Calculated properties

Task: estimate the ωB97X-D3(BJ) result for gaseous Mn(OH)(hfac)⁻ (quintet, anion of: (hexafluoroacetylacetonato)(hydroxo)manganese).
Answer: minimum Mn–O distance between central atom and ligand 1.911 angstrom, longest center-to-ligand Mn–O distance 1.977 angstrom, smallest O–Mn–O bond angle 96 degrees and largest angle subtended at Mn by two O atoms 133 degrees